First-principles data

Formula, Space group, Case, Method, Remark, Result
pristine MgO(100), -, "etch step *Mg + *OH + HF(g) → *Mg-F + H2O(g) (HF turning OH into H2O; once the site has reacted with 1 HF), 1.41 nm² cell", r2SCAN+rVV10, -, "highest occupied level of the slab (before the step, relative to vacuum) -5.99 eV; lowest unoccupied level of the slab (before the step, relative to vacuum) -1.85 eV; highest occupied level of the slab (after the step, with any gaseous product gone, relative to vacuum) -5.84 eV; lowest unoccupied level of the slab (after the step, with any gaseous product gone, relative to vacuum) -1.75 eV"
"loss of one H atom from adsorbed C2H4 to the Rh(211) surface, leaving CH2CH* and H*", -, -, rev-vdW-DF2, not checked against measurements, reaction energy (each species adsorbed separately) 0.00 eV
"non-polar orthorhombic (Pbcn) HfO2 with Al on 6.25% of the cation sites and compensating vacancies on 1.56% of the O sites, with the dopants filling adjacent cation planes in turn, normal to the polar phase's c axis", -, "stress-free, Hf30Al2O63 cell", HSE06 on r2SCAN+rVV10 geometries, not checked against measurements, highest filled level relative to the polar Pca21 phase's (aligned at the anions) -0.31 eV; lowest empty level relative to the polar Pca21 phase's (aligned at the anions) -0.37 eV
gaseous ScCl3, -, name: scandium trichloride, ωB97M-V without VV10//ωB97X-D3(BJ), -, dipole moment 0.01 D
formation of Br⁺ and CBrI2 by cleavage of the rearranged molecular ion CBr2I2⁺ in the gas phase, -, -, ωB97M-V//ωB97X-D3(BJ), not checked against measurements, dissociation energy at 0 K 4.73 eV
the gas-phase dissociative ionization e⁻ + RuH(CO)2 → RuH(CO) + CO⁺ + 2 e⁻, -, -, r2SCAN-D4//ωB97X-D3(BJ), not checked against measurements, thermochemical threshold energy at 0 K 15.73 eV
alpha-alumina, R-3c, "Cu interstitial defect, in its lowest form at each charge", DD-r2SCAN, the supercell may bias an open shell's anisotropy; not checked against measurements, "slope of the formation energy with tensile biaxial strain in the (001) plane (charge +2, Fermi level at the valence band top) 21 meV/%; slope of the formation energy with tensile strain under uniaxial stress along [100] (charge +2, Fermi level at the valence band top, minimum over orientations) -6 meV/%; slope of the formation energy with tensile strain under uniaxial stress along [100] (charge +2, Fermi level at the valence band top, maximum over orientations) 31 meV/%"
beta-gallium oxide, -, "pair made of substitutional S on the O site and an O interstitial, charge 0, on the O site with 3 Ga at 1.84 to 1.94 Å, atom: S with 1 O at 1.55 Å and 3 Ga at 2.25 to 2.30 Å, part of the defect", r2SCAN ΔSCF, "such values missed their lab check, which had only other elements", core-level S 2p binding-energy shift (relative to S on O's site at charge 0) 2.51 eV; initial-state part of the S 2p shift (relative to S on O's site at charge 0) 2.35 eV; final-state (screening) part of the S 2p shift (relative to S on O's site at charge 0) 0.16 eV
N-decorated O vacancy near the interface of amorphous SiO2 on amorphous InGaZnO4, -, 6.4 Å into the amorphous InGaZnO4 from interface 1, HISS, one site in one model; a metastable level in HSE06; the glass itself may hold the carrier; includes a wider rearrangement of the stack; the same calculation in HSE06 missed its lab check, transition level above valence band of amorphous InGaZnO4 (+2/+1) 3.09 eV
gaseous Sn(acac)⁺, -, "singlet, cation of: (acetylacetonato)tin", ωB97X-D3(BJ), -, zero-point energy 3.083 eV
isolated system of one neutral fluorine atom and one neutral barium atom, -, lowest electronic state found, scalar-relativistic r2SCAN, -, highest occupied orbital energy (0.2 Å apart) -2.90 eV; highest occupied orbital energy (0.25 Å apart) -2.87 eV; highest occupied orbital energy (0.3 Å apart) -3.10 eV; highest occupied orbital energy (0.35 Å apart) -2.27 eV; highest occupied orbital energy (0.4 Å apart) -1.93 eV; highest occupied orbital energy (0.45 Å apart) -2.27 eV
CHCHCHC(CH)CHC adsorbed on Ru(0001) already carrying 3.9 O adatoms per square nanometre, -, 1.02 nm² cell, rev-vdW-DF2, "the layer rearranges into a higher form than its reference, and a lower one may exist", shortest bond from adsorbate C to surface Ru 1.99 Å; longest C-C bond length within the adsorbate 1.50 Å
Ta segregated at the Σ3 (112)[1-10] symmetric tilt grain boundary in fcc Cu, -, one solute atom per 0.63 nm², PBEsol, only its sign in r2SCAN was checked against measurements, Rice-Wang change in the work of separation per solute atom (negative if embrittling) (solute at its most stable site on either fracture surface) 0.17 eV
"a single Mo adatom on Si(100)-(2×1), with one NH2 and one H on each dimer, and every NH2 on the same side of the row", -, including any reaction with the surface, PBEsol, "the same calculation in r2SCAN+rVV10 missed its lab check; may include a change of the surface itself; an atom lies within the surface; it reacts with the surface, and a lower structure may well be missing", binding energy against the free atom (positive if bound) 4.77 eV
amorphous SiO2 with 4.1 OH per nm², -, "N atom (in a molecule with no bond to the surface; bonded to 2 C and Si; accepting an H bond from O) of intact adsorbed SiMe3(NEt2), coverage 0.69 per nm²", r2SCAN+rVV10, "one small patch, and a learned potential made the glass; the surface is metastable, as it has a lower form; at best metastable, as a reacted form is lower", bond length N-C 1.48 Å; bond length N-Si 1.79 Å; hydrogen-bond length from H to its acceptor (accepted from O) 1.59 Å; height above the adsorbate-free surface's top heavy atom 1.4 Å
pristine Pt(111), -, "dicarbonyl(cyclopentadienyl)(ethyl)ruthenium adsorbed, 1.07 nm² cell", r2SCAN+rVV10, its electronic state is in doubt, shortest distance from the molecule's C to the surface's Pt 1.98 Å; shortest distance from the molecule's Ru to the surface's Pt 2.93 Å; elongation of the molecule's most stretched Ru-C bond on adsorption 10 %; net Bader charge of the adsorbed molecule 0.19 e
isolated system of one neutral manganese atom and one neutral lead atom, -, "lowest electronic state found, head-on collision, by centre-of-mass energy", scalar-relativistic LDA, not checked against measurements, distance of closest approach (at 300 eV) 0.892 Å; distance of closest approach (at 1000 eV) 0.657 Å; distance of closest approach (at 3000 eV) 0.4768 Å
amorphous In-Zn oxide (In:Zn = 2:1), -, "O atom (bonded to 4 In; 3.21 Å from the defect) at an O vacancy holding one H (charge -1; as H on metal; the missing O was bonded to 3 In and 1 Zn; nearest metals Zn at 1.8 Å, In at 1.8 Å, In at 2.2 Å, Zn at 2.9 Å and In at 3.2 Å)", r2SCAN, "such values missed their lab check; a learned potential made the glass; it may ionize in a larger cell; metals trap two of the electrons, and in HSE06 such forms are almost never as stable as charge +1", quadrupole coupling C_Q of ¹⁷O -2.21 MHz; field-gradient asymmetry η 0.39
single Al atom adsorbed on W(110), -, -, r2SCAN+rVV10, this method missed its lab check on metal adatoms, adsorption energy from the free atom (negative if bound) -4.367 eV
H interstitial defect in a low-density amorphous InGaZnO4 network (4.75 g cm⁻³), -, 168-atom sample no. 7, r2SCAN + transition-state theory, "a learned potential made the glass; the activation energy is too high, to judge by measurements", "log10 of the defect's diffusivity in cm²/s (charge +1, at 100 °C) -21.6; log10 of the defect's diffusivity in cm²/s (charge +1, at 200 °C) -17.2; log10 of the defect's diffusivity in cm²/s (charge +1, at 300 °C) -14.4; log10 of the defect's diffusivity in cm²/s (charge +1, at 400 °C) -12.4"
gas-phase reaction SF → S + F, -, -, PBE0-D3(BJ), -, S-F distance to the leaving ligand in the reactant 1.596 Å; total Wiberg-Mayer bond order to the leaving ligand 0.93; relaxed force constant of the bond that breaks 518 N/m; Bader charge on the leaving ligand in the reactant -0.64 e; electronic dissociation energy to unrelaxed fragments 354 kJ/mol
gas-phase dissociation Mo(iPrCp)2H → Mo(iPrCp)H + iPrCp, -, -, r2SCAN-D4//ωB97X-D3(BJ), not checked against measurements; a ground state's spin is unsure, bond dissociation energy at 0 K 4.80 eV
decomposition of H2O* to OH* + H* over aluminum-terminated RuAl(100) with preadsorbed oxygen (20.5 atoms/nm²), -, 1.07 nm² cell, harmonic transition-state theory on r2SCAN+rVV10//rev-vdW-DF2, "the same calculation in rev-vdW-DF2 missed its lab check on clean surfaces' barriers; the surface itself rearranges; the layer has a lower arrangement that the search missed; the barrier may be too high, as the path starts above the reactants' lowest state; the layer rearranges into a higher form than its reference, and a lower one may exist; may include a further rebuilding of the surface", log10 of the forward rate constant in s⁻¹ (200 °C) -9.0; log10 of the forward rate constant in s⁻¹ (300 °C) -5.1; log10 of the forward rate constant in s⁻¹ (400 °C) -2.4
"layered hexagonal GaN alloyed with Sr and Zr (8.33% and 8.33% of the cation sublattice, respectively), flat layers imposed", -, "stress-free, one quasi-random Ga40Sr4Zr4N48 cell", HSE06 on r2SCAN+rVV10 geometries, not checked against measurements, highest filled level relative to the wurtzite phase's (aligned at the anions) 0.31 eV; lowest empty level relative to the wurtzite phase's (aligned at the anions) -0.12 eV